Calculated properties

Formula, Space group, Case, Theory, Remark, Result
ordered Hf0.5Zr0.5O2, Pc, "lanthanum-vacancy pair (La(Zr)–Va(O)), on the O sublattice with 1 Hf and 2 Zr neighbours, average bond length 2.11 Å, total magnetization 0 μB for q = +1 and 1 μB for q = 0", HSE06, such energies were too low in their lab check, vertical emission energy if radiative (electron capture at charge +1) 0.55 eV; vertical photoionization energy (electron release from charge 0) 2.77 eV
a-InZnO (In:Zn = 1:3), -, "H atom (neighbours Zn at 1.58 Å (which has 3 O), In at 1.95 Å (5 O); nearest O at 2.54 and 2.85 Å) at interstitial H (charge -1; as H on metal; nearest metals Zn at 1.6 Å, In at 1.9 Å, Zn at 2.4 Å, Zn at 3.1 Å and Zn at 3.4 Å)", LAK on r2SCAN geometries, "such values missed their lab check, which had only other elements; a learned potential made the glass; usually not the lowest form at this charge", quadrupole coupling C_Q of ²H 0.091 MHz; field-gradient asymmetry η 0.14
clean a-Al2O3, -, "ligand transfer O* + Hacnac → O-H* + acnac* (acnac = 4-iminopent-2-en-2-olate), which hands acnac to a top Al atom (originally bonded to 3 O), surface unit cell of 1.11 nm²", rev-vdW-DF2//r2SCAN+rVV10, not checked against measurements; one patch of a glass that a learned potential made, activation barrier (from the adsorbed state) 0.20 eV; transition-state energy (relative to the separated reactants) -1.75 eV; reverse barrier 0.49 eV; overall barrier (largest rise from any state to a later one) 0.20 eV
elemental silicon, Fd-3m, "V on an interstitial site at the Shockley partial with a 90° angle between Burgers vector and dislocation line, Burgers vector 1/6⟨112⟩, line along ⟨110⟩, glide plane (111), core structure: glide set, with the double-period reconstruction, one defect per 15.4 Å of line", HSE06 on r2SCAN geometries, not checked against measurements, "most stable charge state (at the core, Fermi level at mid-gap) 1 e; most stable charge state (in the bulk, Fermi level at mid-gap) 1 e; transition level above the bulk valence band (+2/+1, at the core) 0.27 eV; transition level above the bulk valence band (+2/+1, in the bulk) 0.44 eV; transition level above the bulk valence band (+1/0, in the bulk) 1.00 eV"
ordered ZnSe0.25S0.75, P-43m, "zinc-site niobium (Nb(Zn)), ordered alloy", HSE06, -, zero phonon line (electron capture at charge +2) 2.36 eV; relaxation energy (electron capture at charge +2) 0.35 eV; mean phonon energy (electron capture at charge +2) 35 meV; lower bound on the Huang Rhys factor (electron capture at charge +2) 10.0; classical barrier to nonradiative capture (electron capture at charge +2) 2.88 eV; emission peak if radiative (electron capture at charge +2) 2.01 eV
otherwise H-covered Ge(110), -, "reaction CH3* + H* → CH4(g) (recombinative desorption) at two top atoms that face each other across a trough (Ge-CH3 and Ge-H), 1.36 nm² cell", transition-state theory on r2SCAN+rVV10, "this method missed its lab check on barriers; a state with two lone dangling bonds may have a lower, spin-polarized form", "log10 of the rate constant of crossing the barrier in s⁻¹ (from the start of the path, 300 °C) -5.2; log10 of the rate constant of crossing the barrier in s⁻¹ (from the start of the path, 400 °C) -2.4; log10 of the rate constant of crossing the barrier in s⁻¹ (from the start of the path, 500 °C) -0.4"
AsGaIn≡As• centre near the interface of Al2O3 on As-terminated In0.5Ga0.5As(001), -, "1.3 Å into the In0.5Ga0.5As from interface 1, the upper As-terminated (001) face of In0.5Ga0.5As against Al2O3, total charge 0, reaction: As• + NH3 → As-NH2 + H", LC-ωPBE, "one path at one site in one model; the dangling bond's spin starts on another atom; the molecule starts bonded to another atom; the released atom ends up bonded, not free; an end point may not be fully relaxed; may include a change elsewhere in the stack; more than one step, with one saddle converged; not checked against measurements", forward barrier 3.32 eV
reaction SiH* → H* + Si* on Si-terminated Mo3Si(110) precovered with 14.8 Si per nm², -, 1.35 nm² surface supercell, rev-vdW-DF2, this method missed its lab check on clean surfaces' barriers; an adsorbed state may be short-lived; the layer has a lower arrangement that the search missed, activation barrier from the adsorbed reactant 0.71 eV
MgZnO2 (Pmc21) with 6.25% of the Zn sites occupied by Ta (1.3×10²¹ cm⁻³), -, "ordered alloy, periodic array of neutral dopants, at the undoped r2SCAN lattice, site symmetry m", r²SCAN, "not checked against measurements; another form is close in energy, and other methods may prefer it", lattice strain along a if the cell were freed 0.288 %; lattice strain along b if the cell were freed 0.137 %; lattice strain along c if the cell were freed 2.028 %; linear lattice strain per dopant density 6.18 Å³; calculated change in the band gap from the dopants' lattice strain alone -0.099 eV
single Br atom inserted into amorphous Ta2N, -, "in one cell, at the most stable site, with nearby atoms Ta 2.61, Ta 2.63, Ta 2.71, Ta 2.75, Ta 2.76, N 2.89 Å away, without zero-point energy", r²SCAN, "not checked against measurements; a cell of the glass isn't fully settled; a most stable site has a host atom moved to another place, and a lower one may have been missed; a learned potential made the glass", "solution energy at the most stable site (per atom, from Br2 gas) 0.16 eV"
a-InGaO (In:Ga = 1:5), -, "O atom (bonded to 1 In and 3 Ga at 1.90 to 2.20 Å), quenched, defect-free, sample ID 7", HSE06 on r2SCAN geometries, such values missed their lab check; a learned potential made the glass, quadrupole coupling C_Q of ¹⁷O 3.24 MHz
polar orthorhombic HfO2 (space group Pca2_1) with 12.5% of the cations replaced by Y and 6.25% by W, -, "σ = 0, single SQS configuration, Hf26Y4W2O64", r2SCAN+rVV10, not checked against measurements, lattice constant a 5.270 Å; lattice constant b 5.051 Å; lattice constant c 5.075 Å
a-InGaO (In:Ga = 1:2), -, "O atom (neighbours Ga at 1.82 Å (which has 4 O), In at 2.21 Å (7 O), In at 2.22 Å (5 O); 2.97 Å from the defect) at an O vacancy (charge 0; the missing O was bonded to 1 In and 2 Ga; nearest metals In at 1.7 Å, Ga at 1.8 Å, Ga at 2.8 Å, Ga at 3.1 Å and In at 3.3 Å), 1 eV broadening, energies calibrated against the measured ZnO peak", r2SCAN with a full core hole, such values missed their lab check; a learned potential made the glass; includes a lasting rearrangement of the glass, onset of the O K-edge absorption (where the cross-section reaches 0.25 Mb) 531.69 eV; centroid of the O K-edge absorption (over 528 to 548 eV) 538.42 eV; peak energy of the O K-edge absorption (1st of 6 peaks) 533.3 eV; peak energy of the O K-edge absorption (2nd of 6 peaks) 535.1 eV; peak energy of the O K-edge absorption (3rd of 6 peaks) 537.0 eV; peak energy of the O K-edge absorption (4th of 6 peaks) 539.5 eV
2H-tungsten(IV) selenide, -, "chlorine-vacancy pair (Cl(Se)–Va(Se)), 2H polytype, at the measured lattice, charge -1, Cs symmetry, atom: the defect's Cl, with 3 W as neighbours", PBEsol, -, "single-atom (Einstein) wavenumber (stiffest axis, with all other atoms held) 286 cm-1"
Ge4SeS3, P-1, "interstitial Ti, an ordered alloy", G0W0@r2SCAN + r2SCAN+rVV10 relaxation energies, a lower state may be missing; less sure for a partly filled d or f shell; a charge may not be stable; not converged with the cell's size; not checked against measurements, transition level above valence band (+4/+3) 0.28 eV
PbTiO3 perovskite, -, "(110) film at -2% biaxial strain, space group Pm, pseudocubic axes a ≤ b, single domain at 0 K and fixed strain", r2SCAN+rVV10 with PBEsol's Born charges and ε∞, "this method missed its lab check; the cell is polar, so this may be a frozen ferroelectric's response; r2SCAN+rVV10 missed a lab check of how strain shifts anatase's soft mode", "polarization induced by 1 MV/cm (normal to the film, in the softer sense) 6.85 μC/cm²; energy density stored at 1 MV/cm (normal to the film, in the softer sense) 3.61 J/cm³"
hydroxylated (010) surface of β-Ga2O3 with OH densities of 5.8 nm⁻² (terminal) and 5.8 nm⁻² (bridging), -, "N atom (in C8H26HfN4; bonded to H, 2 C and Hf; donating an H bond to O; one of 2 alike) of reacted Hf(NMe2)4 (turned into C8H26HfN4 (with H2 from the slab, on O)), θ = 0.73 nm⁻²", PBEsol ΔSCF on r2SCAN+rVV10 geometries, "its lab check passed, but had no case like this; other products may be lower", "core-level N 1s binding energy (from the vacuum level of the adsorbate-free surface, calibrated to one measured line) 404.67 eV"
O/Rh(111) with 8.0 O atoms nm⁻² adsorbed on the originally clean surface, -, "reaction O(g) → O(surface), surface unit cell of 0.75 nm²", r2SCAN+rVV10, this method missed its lab check; r2SCAN+rVV10's magnetism here may be an artefact, mean reaction energy (from zero up to this coverage) -4.83 eV
wurtzite gallium mononitride, P6_3mc, "calcium-indium pair (Ca(Ga)–In(Ga)), charge +1, spin 1, about Cs symmetry, nucleus: Ga with 4 N at 1.92 to 1.96 Å, 1.96 Å from the atom with the most spin, mean of 2 alike", PBEsol on HSE06 geometries, the isotropic part lacks core polarization, isotropic ⁶⁹Ga hyperfine coupling a -28.8 MHz; axial ⁶⁹Ga hyperfine coupling b (A∥ = a + 2b) 1.08 MHz
amorphous SiO2 with 4.1 OH per nm², -, "reaction O-H* + O-La(OH)2* → (O)2La(OH)* + H2O (condensation; following O-H* + LaCp3 → O-La(C5H5)2* + CpH and then O-La(C5H5)2* + H2O → O-La(C5H5)(OH)* + CpH and then O-La(C5H5)(OH)* + H2O → O-La(OH)2* + CpH; the grafted La is bonded to two O and three OH of the surface), 1.45 nm² cell", r2SCAN+rVV10, one patch of a glass that a learned potential made; other bonds change too, "calculated gap of the thin slab with its surface states (at the transition state) 5.77 eV; calculated gap of the thin slab with its surface states (after the step, with any gaseous product gone) 5.50 eV"
silicon dangling bond with two O back-bonds and one Si back-bond near the SiO2/Si(001) interface (model no. 2), -, "0.9 Å into the amorphous SiO2 from interface 1, total charge +1, reaction: Si-F → bare Si + F in a nearby bond", r²SCAN, one path at one site in one model; the bonds that change differ from those named; not checked against measurements, energy of the final state relative to the neutral passivated site alone and a hole at the valence edge of Si 1.07 eV
tantalum(III) nitride, P-62m, "Sc dissolved, element-rich limits at μ_i = μ_i(pure element) or where a vacancy formation energy reaches zero, other compounds neglected", optB86b-vdW on r2SCAN geometries, the same calculation in r2SCAN missed its lab check; may not be converged with the cell's size; this route is in doubt, "equilibrium activation energy of diffusion by Ta vacancies, from its most stable site (Ta-rich) 7.00 eV; equilibrium activation energy of diffusion by Ta vacancies, from its most stable site (N-rich) 4.31 eV"
rock salt AlN with P on 8.33% of the anion sites, -, unstrained Al48P4N44 supercell, r2SCAN+rVV10, -, effective coordination number of Al 5.4; mean bond length of Al 2.034 Å; effective coordination number of N 5.6; mean bond length of N 2.025 Å; effective coordination number of P 6.0; mean bond length of P 2.297 Å
the reaction SiH4* → SiH3* + H* on Si-terminated C54-TiSi2(111) precovered with 15.4 F per nm², -, 1.36 nm² cell, harmonic transition-state theory on optB88-vdW//rev-vdW-DF2, "the same calculation in rev-vdW-DF2 missed its lab check on clean surfaces' barriers; the surface itself rearranges; the layer rearranges into a lower form than its reference; the layer has a lower arrangement that the search missed; counts from the reactant's rearranged layer; may include a further rebuilding of the surface; the barrier may be too low, as DFT didn't follow the whole path", log10 of the forward rate constant in s⁻¹ (200 °C) -4.0; log10 of the forward rate constant in s⁻¹ (300 °C) -1.4; log10 of the forward rate constant in s⁻¹ (400 °C) 0.5